[r²SCAN+rVV10 on rescaled r²SCAN geometries] TiRu (Pm-3m, #221), bound H–vacancy pair, with the vacancy on the Ti site,, H next to 2 Ru and 2 Ti (remark: not checked against measurements): binding energy of interstitial H to the vacancy (positive if they attract, without zero-point energy) = 0.97 eV